DFT results

According to DFT-HSE06, C11H10Cl2CuIN2S2 (P-1, no. 2) has a calculated least direct gap of 2.86 eV, a calculated band gap with spin-orbit coupling of 2.81 eV and a calculated least direct gap with spin-orbit coupling of 2.81 eV.

According to DFT-r2SCAN, SrCmAtO6 (P-31c, no. 163) has a volume of 17 Å³/atom.

At the DFT-r2SCAN level, Ti4CuAu3 (P4mm, no. 99) shows a mean interband ε2 from 800 to 2500 nm of 27.

According to DFT-r2SCAN, NbCr4Al (F-43m) has a net moment of 0.0 μB/atom.

At the DFT-r2SCAN level, EuGa2Sb2O7 (R32, no. 155) shows an electrons per atom (filled shells, O 2p) of 5.0 and a band centre from the valence band top (filled shells, O 2p) of -5.99 eV.

At the DFT-r2SCAN level, Ti4GeSi3 (P21/m) shows a volume of 15 Å³/atom.

At the DFT-r2SCAN level, YRh5In4 (P4/mmm, no. 123) shows an electrons per atom (filled shells, Y 4d) of 2.0, a band centre from the Fermi level (filled shells, Y 4d) of -2.80 eV, an electrons per atom (filled shells, Rh 4d) of 8.5, a band centre from the Fermi level (filled shells, Rh 4d) of -2.51 eV, an electrons per atom (filled shells, In 5s) of 1.0 and a band centre from the Fermi level (filled shells, In 5s) of -6.88 eV.

According to DFT-r2SCAN, Mg2RuAl (P4mm) has a reflectance (450 nm) of 49 %, a reflectance (550 nm) of 51 %, a reflectance (633 nm) of 57 % and a reflectance (650 nm) of 57 %.

According to DFT-r2SCAN, Ag2Zn3Ga3 (C2/m, no. 12) has an energy of formation of 0.1 eV/atom.

According to DFT-r2SCAN, Er2ReC2 (Pnma, no. 62) has a unscreened plasma energy of free electrons of 2.67 eV, a least unscreened plasma energy over polarisations of 2.31 eV, a lowest plasmon of 18.14 eV, a sunlight absorbed by an opaque piece of 54 %, a daylight through a 10 nm film of 32 % and a width of hyperbolic range of 0.00 eV.

At the DFT-r2SCAN level, Zr2IrPd (Amm2, no. 38) shows a resistivity times mean free path along worst axis of 16.4 ×10⁻¹⁶ Ω m².

At the DFT-r2SCAN level, Zr3TiC2Se2 (P3m1, no. 156) shows an electrons per atom (filled shells, Se 4p) of 4.6 and a band centre from the Fermi level (filled shells, Se 4p) of -4.65 eV.

According to DFT-r2SCAN, Chevrel phase InMo6S8 has an electrons per atom (filled shells, In 5s) of 1.3, a band centre from the Fermi level (filled shells, In 5s) of -5.05 eV, an electrons per atom (filled shells, In 5p) of 1.3, an electrons per atom (filled shells, Mo 4d) of 5.2, a band centre from the Fermi level (filled shells, Mo 4d) of -2.68 eV and an electrons per atom (filled shells, S 3p) of 4.5.

At the r²SCAN + spin-orbit coupling level, Ti3Fe2Ni (P4/mmm) shows a magnetic anisotropy constant of -0.12 MJ/m³, a magnetic anisotropy energy of -0.029 meV per magnetic atom and a spin magnetisation of 0.15 T.

At the r²SCAN+rVV10 level, TiVTe4 (C2/m, no. 12) shows a plasma frequency of 2.24 eV, a rms Fermi velocity of 3.37 ×10⁵ m/s, a resistivity times mean free path of 39.6 ×10⁻¹⁶ Ω m², a lowest plasma frequency of 1.49 eV, a highest plasma frequency of 2.64 eV and a resistivity times mean free path along best axis of 28.7 ×10⁻¹⁶ Ω m².

At the DFT-r2SCAN level, La2Pt3Zn4In (P-4m2) shows a colour CIELAB (L*) of 78, a colour CIELAB (a*) of 2, a colour CIELAB (b*) of 9 and a colour CIELAB (C*) of 9.